Simulation summary

amorphous InGaZnO4 quenched at 270 K/ps, O atom (bonded to 1 In, 1 Ga and 1 Zn; 3.29 Å from the defect) at an O vacancy (charge +2; the missing O was bonded to 2 In and 1 Zn; nearest metals Zn at 2.0 Å, In at 2.0 Å, In at 2.6 Å, Ga at 3.1 Å and Ga at 3.2 Å)
functional: LAK on r²SCAN geometries
remark: such values missed their lab check; a learned potential made the glass
NQCC C_Q for ¹⁷O: 4.39 MHz

hydroxylated m-ZrO2(-111) surface (4.5 bridging OH/nm²), reaction C4H12NOSi* + H2 → C4H13NOSi + H* at a full inhibitor layer of bis(dimethylamino)dimethylsilane (bound by SiMe2(NMe2)2 + H* → SiC4H12N* + C2H7N; 2.3 per nm²), in-plane cell area 1.33 nm²
functional: optB88-vdW//r²SCAN+rVV10
remark: r2SCAN+rVV10 missed its lab check on layers' densities and losses
final-state energy with products adsorbed, relative to reactants at infinite separation: 1.50 eV

splitting of adsorbed N2 into 2 adsorbed nitrogen atoms on the iridium (111) surface carrying 3.9 NH species per square nanometer, slab cell with a surface area of 1.03 nm²
functional: harmonic transition-state theory on rev-vdW-DF2
remark: this method missed its lab check on clean surfaces' barriers; the barrier may be far too high, as the path may not begin at the reactant's lowest pose; counts from the reactant's rearranged layer; the top may be too high, as its layer is in a higher form than the reactant's; the search may have missed a lower arrangement of the layer
log10 of the reactive uptake coefficient at 300 °C, excluding site blocking by the layer: -23.8

Si–Ge bond cleavage in SiH(SiH3)2-GeH3 (a cluster model of SiGe) by F⁻ in aqueous solution, associative pathway, 3 additional explicit waters, etchant concentration 1 mol/L
functional: r²SCAN-D4/SMD//B3LYP-D4
remark: this method missed its lab check
Gibbs free energy of the reactant complex relative to the separated reactants at 25 °C: 32.8 kJ mol⁻¹
ΔG‡(TS1) vs. separated reactants (Si–F formation, 25 °C): 55.6 kJ mol⁻¹
relative free energy ΔG of the adduct IM1 at 25 °C (separated reactants taken as zero): 50.7 kJ mol⁻¹
Gibbs free energy of the second intermediate (bond cleaved, new group on the central atom) relative to the separated reactants at 25 °C: 82.4 kJ mol⁻¹
TS3 free energy relative to the reactants at infinite separation (Si-O bond-forming step with H transfer, T = 25 °C): 89.3 kJ mol⁻¹
Gibbs energy ΔG of the post-reactive complex relative to the reactants at infinite separation (25 °C): 8.5 kJ mol⁻¹

gaseous TeS2, name: tellurium disulfide
functional: ωB97X-D3(BJ)
Hirshfeld charge of the tellurium atom: 0.40 e
charge on each sulfur atom by Hirshfeld partitioning: -0.20 e

V_O + N near the interface of a-Al2O3 on a-InGaZn4O7, a-Al2O3 side of interface 2, d = 0.4 Å
functional: r2SCAN
remark: one site in one model; shallow levels aren't counted
q(EF = E_VBM), a-InGaZn4O7: 1 e
q at EF = E_CBM of amorphous InGaZn4O7: -1 e

β-Si3N4 (P63/m), Fe on Si's site, charge -1, spin 5/2, about Cs symmetry, nucleus: N with 2 Si at 1.68 Å and 1 Fe at 1.89 Å, 1.89 Å from the atom with the most spin, mean of 2 alike
functional: r²SCAN on HSE06 geometries
remark: in a test radical the isotropic part was over 25% off the all-electron value
a_iso(¹⁴N): 4.76 MHz
nitrogen-14 anisotropic hyperfine parameter (A∥ − a)/2: -0.84 MHz

amorphous InGaZnO_x (In/Ga/Zn molar ratio 10/1/1), metal atom (of those within 4 Å) whose 1s level changes most at interstitial H (charge +1)
functional: HSE06 ΔSCF on r²SCAN geometries
remark: not checked against measurements; a learned potential made the glass; without the cell's charged background, about 0.2 eV higher per unit of positive charge; some sites aren't minima in HSE06; some sites include a lasting rearrangement of the glass
avg. ΔBE(In 3d) (10 In sites, vs. mean In BE of the defect-free film): 0.19 eV
In 3d BE shift vs. the defect-free film's In mean (lowest of 10 In sites): -0.31 eV
In 3d BE shift vs. the defect-free film's In mean (highest of 10 sites occupied by In): 0.62 eV
mean shift in In 3d core-electron binding energy (ΔCEBE) across the 3 sites whose first coordination shell is 5 O, measured from the In average in the defect-free film: 0.36 eV
mean shift in In 3d core-electron binding energy (ΔCEBE) across the 6 sites whose first coordination shell is 6 O, measured from the In average in the defect-free film: 0.09 eV